{"compound": "underdense amorphous InGaZnO₄ of density 5.53 g/cm³", "system": "Zn atom (bonded to 4 O; to 5 O without the defect; 3.58 Å from the defect) at interstitial H (charge -1; as a hydroxyl; nearest metals Ga at 2.3 Å, Zn at 2.4 Å, Zn at 2.7 Å, Ga at 2.8 Å and In at 2.9 Å)", "method": "HSE06 on r2SCAN geometries", "remark": "such values missed their lab check; a learned potential made the glass; metals trap two of the electrons, and in HSE06 such forms are almost never as stable as charge +1", "quadrupole coupling C_Q of ⁶⁷Zn [MHz]": -19.7}
{"compound": "amorphous InGaZnO_x (In/Ga/Zn molar ratio 2/1/1)", "system": "Zn atom (bonded to 4 O at 1.91 to 2.08 Å), pristine structure from quench run 1", "method": "r2SCAN with semicore states", "remark": "such values missed their lab check; a learned potential made the glass; the sign means little, as η is near 1", "quadrupole coupling C_Q of ⁶⁷Zn [MHz]": -21.8}
{"compound": "amorphous InGaZnO_x (In/Ga/Zn molar ratio 1/4/1)", "system": "Zn atom (bonded to 5 O; to 4 O without the defect; 3.70 Å from the defect) at an O vacancy holding one H (charge -1; as H on metal; the missing O was bonded to 3 Ga; nearest metals Ga at 1.8 Å, Ga at 2.0 Å, Ga at 2.3 Å, In at 2.8 Å and Ga at 2.9 Å)", "method": "HSE06 on r2SCAN geometries", "remark": "such values missed their lab check; a learned potential made the glass; metals trap two of the electrons, and in HSE06 such forms are almost never as stable as charge +1; includes a lasting rearrangement of the glass", "quadrupole coupling C_Q of ⁶⁷Zn [MHz]": 27.4}
{"compound": "amorphous InGaZnO_x (In/Ga/Zn molar ratio 1/3/6)", "system": "Zn atom (bonded to 4 O at 1.92 to 2.00 Å), pristine structure from quench run 1", "method": "HSE06 on r2SCAN geometries", "remark": "such values missed their lab check; a learned potential made the glass; the sign means little, as η is near 1", "quadrupole coupling C_Q of ⁶⁷Zn [MHz]": -11.1}
{"compound": "Ga-Zn-O in the amorphous phase (Ga:Zn at. ratio 1:2)", "system": "Zn atom (bonded to 3 O and 1 H; to 4 O without the defect; 1.72 Å from the defect) at interstitial H (charge -1; as H on metal; nearest metals Zn at 1.7 Å, Zn at 1.7 Å, Zn at 2.8 Å, Ga at 2.8 Å and Zn at 3.1 Å)", "method": "HSE06 on r2SCAN geometries", "remark": "such values missed their lab check; a learned potential made the glass; usually not the lowest form at this charge; the sign means little, as η is near 1", "quadrupole coupling C_Q of ⁶⁷Zn [MHz]": -19.3}
{"compound": "amorphous InGaZnO_x (In/Ga/Zn molar ratio 1/1/4)", "system": "Zn atom (bonded to 4 O; 3.89 Å from the defect) at an O vacancy (charge +2; the missing O was bonded to 1 In and 3 Zn; nearest metals Zn at 2.0 Å, Zn at 2.3 Å, In at 2.4 Å, Zn at 2.6 Å and Zn at 3.3 Å)", "method": "HSE06 on r2SCAN geometries", "remark": "such values missed their lab check; a learned potential made the glass", "quadrupole coupling C_Q of ⁶⁷Zn [MHz]": 18.8}
{"compound": "In-Zn-O in the amorphous phase (In:Zn at. ratio 1:3)", "system": "Zn atom (bonded to 4 O and 1 H; to 4 O without the defect; 1.90 Å from the defect) at interstitial H (charge -1; as H on metal; nearest metals Zn at 1.8 Å, Zn at 1.9 Å, In at 2.1 Å, Zn at 2.9 Å and Zn at 3.0 Å)", "method": "HSE06 on r2SCAN geometries", "remark": "such values missed their lab check; a learned potential made the glass; usually not the lowest form at this charge; the sign means little, as η is near 1", "quadrupole coupling C_Q of ⁶⁷Zn [MHz]": -11.0}
{"compound": "amorphous InGaZnO_x (In/Ga/Zn molar ratio 1/1/2)", "system": "Zn atom (bonded to 5 O at 1.98 to 2.12 Å), pristine structure from quench run 6", "method": "LAK on r2SCAN geometries", "remark": "such values missed their lab check; a learned potential made the glass", "quadrupole coupling C_Q of ⁶⁷Zn [MHz]": 24.8}
{"compound": "amorphous InGaZnO_x (In/Ga/Zn molar ratio 4/2/3)", "system": "Zn atom (neighbours O at 1.91, 2.02, 2.14 and 2.22 Å; H at 1.76 Å; nearest metal Zn at 2.72 Å; 1.76 Å from the defect) at interstitial H (charge -1; as H on metal; nearest metals Zn at 1.8 Å, In at 1.9 Å, Zn at 3.0 Å, Zn at 3.1 Å and In at 3.2 Å)", "method": "HSE06 on r2SCAN geometries", "remark": "such values missed their lab check; a learned potential made the glass; usually not the lowest form at this charge", "quadrupole coupling C_Q of ⁶⁷Zn [MHz]": -23.7, "field-gradient asymmetry η": 0.64}
{"compound": "In-Zn-O in the amorphous phase (In:Zn at. ratio 1:1)", "system": "Zn atom (bonded to 4 O; 2.46 Å from the defect) at interstitial H (charge +1; as a hydroxyl; nearest metals Zn at 2.5 Å, In at 2.6 Å, In at 2.6 Å, Zn at 2.6 Å and Zn at 2.9 Å)", "method": "DFT-r2SCAN", "remark": "such values missed their lab check; a learned potential made the glass; includes a lasting rearrangement of the glass", "quadrupole coupling C_Q of ⁶⁷Zn [MHz]": -21.5, "field-gradient asymmetry η": 0.88}
{"compound": "amorphous InGaZnO_x (In/Ga/Zn molar ratio 2/1/3)", "system": "Zn atom (bonded to 4 O; 3.55 Å from the defect) at an O vacancy (charge +2; the missing O was bonded to 2 In and 1 Zn; nearest metals Zn at 2.1 Å, In at 2.2 Å, In at 2.3 Å, In at 3.3 Å and Zn at 3.5 Å)", "method": "DFT-r2SCAN", "remark": "such values missed their lab check; a learned potential made the glass", "quadrupole coupling C_Q of ⁶⁷Zn [MHz]": 23.5, "field-gradient asymmetry η": 0.60}
{"compound": "amorphous InGaZnO_x (In/Ga/Zn molar ratio 1/3/2)", "system": "Zn atom (bonded to 4 O; 3.54 Å from the defect) at an O vacancy (charge 0; the missing O was bonded to 1 In, 1 Ga and 1 Zn; nearest metals Ga at 1.4 Å, Zn at 1.6 Å, In at 2.4 Å, Ga at 3.1 Å and In at 3.4 Å)", "method": "DFT-r2SCAN", "remark": "such values missed their lab check; a learned potential made the glass", "quadrupole coupling C_Q of ⁶⁷Zn [MHz]": 25.5, "field-gradient asymmetry η": 0.44}
{"compound": "amorphous InGaZnO_x (In/Ga/Zn molar ratio 3/1/2)", "system": "Zn atom (bonded to 4 O at 1.94 to 2.06 Å), pristine structure from quench run 7", "method": "HSE06 on r2SCAN geometries", "remark": "such values missed their lab check; a learned potential made the glass", "quadrupole coupling C_Q of ⁶⁷Zn [MHz]": 14.8}
{"compound": "In-Zn-O in the amorphous phase (In:Zn at. ratio 5:1)", "system": "Zn atom (bonded to 4 O; 3.27 Å from the defect) at interstitial H (charge -1; as H on metal; nearest metals In at 1.9 Å, In at 2.0 Å, In at 2.2 Å, In at 3.2 Å and Zn at 3.3 Å)", "method": "LAK on r2SCAN geometries", "remark": "such values missed their lab check; a learned potential made the glass; usually not the lowest form at this charge", "quadrupole coupling C_Q of ⁶⁷Zn [MHz]": -15.8}